Computed values

## a-HfO2 (6.7 OH/nm²), surface Hf atom (bonded to 6 O, and to N of the adsorbate; 3.3 Å below the adsorbate-free surface's top heavy atom) beside intact adsorbed 1,2,4-triazole, surface coverage 0.84 nm⁻²
r²SCAN+rVV10 results
remark: one small patch, and a learned potential made the glass
length of the shortest hafnium–oxygen bond: 2.01 Å
distance from Hf to its farthest bonded O neighbor: 2.28 Å
length of the Hf-N bond to the adsorbed species: 2.46 Å

## pair of neutral As and Lu atoms in vacuum, lowest electronic state found, classical scattering, repulsive part of the potential, vs. center-of-mass energy
scalar-relativistic LDA results
remark: not checked against measurements
diffusion cross section at 100 eV: 4.57 Å²
diffusion cross section at 300 eV: 2.94 Å²
diffusion cross section at 1000 eV: 1.66 Å²
diffusion cross section at 3000 eV: 0.935 Å²

## solid Co2(C8H12O)(CO)6 (C8H12O has SMILES C#CC1(O)CCCCC1), molecular solid, P-1, 4 f.u. per primitive cell
r²SCAN+rVV10//rev-vdW-DF2 results
remark: the same calculation in rev-vdW-DF2 missed its lab check on differences between like compounds
E_sub (no ZPE or thermal corrections): 126.1 kJ/mol
latent heat of sublimation at 298 K, estimated by subtracting 2RT from the static energy: 121.1 kJ/mol

## pristine Co(0001), reaction HfCl4 → HfCl3* + Cl* at a full inhibitor layer of bis(dimethylamino)dimethylsilane (bound by SiMe2(NMe2)2 → SiC6H17N2* + ½ H2; 0.7 per nm²), 10 Pa gas pressure, 1.47 nm² cell
transition-state theory on r²SCAN+rVV10 results
remark: not checked against measurements; the product can fall back, so it assumes a further step that takes 1 s; with estimated vibrations
log10(r_net / s⁻¹) per site at 150 °C, competing reactions neglected: 1.2
log10(r_net / s⁻¹) per site at 250 °C, competing reactions neglected: 1.2
log10(r_net / s⁻¹) per site at 350 °C, competing reactions neglected: 1.2

## otherwise clean Si(001)-2×1, with its top two layers of Ge, reaction H* + H* → H2(g) (recombinative desorption) at neighbouring atoms of two dimers in one row (Ge-H and Ge-H), 2.36 nm² cell
RPBE//r²SCAN+rVV10 results
remark: r2SCAN+rVV10 missed its lab check on barriers; the reference surface relaxed to a lower form
forward reaction barrier, E_a,fwd: 1.21 eV
barrier for the back reaction of the adsorbed products: 0.77 eV

## wurtzite GaN (P63mc), Si on Ga's site next to interstitial N, charge 0, Cs symmetry, atom: the defect's N, with 1 N, 1 Si and 1 Ga as neighbours
r²SCAN results
highest single-atom vibrational wavenumber with all other atoms frozen: 986 cm^-1
second-highest vibrational wavenumber from the single-atom partial Hessian (all other atoms frozen): 783 cm^-1
Einstein-oscillator wavenumber ν̃_E for one atom vibrating along its axis of smallest force constant in an otherwise rigid lattice: 314 cm^-1

## gaseous N2H2⁺, doublet, cation of: diazene
ωB97X-D3(BJ) results
Hirshfeld charge on each NH group: 0.50 e
sum of Hirshfeld atomic spin populations within each NH group: 0.50

## β-LiSn, after r2SCAN structural relaxation
GGA-PBEsol results
ρλ along the a axis at constant λ: 20.2 ×10⁻¹⁶ Ω m²
ρ₀λ product along c (constant mean free path approximation): 20.0 ×10⁻¹⁶ Ω m²
ρ_0λ from the directionally averaged conductivity in the constant-mean-free-path approximation: 20.1 ×10⁻¹⁶ Ω m²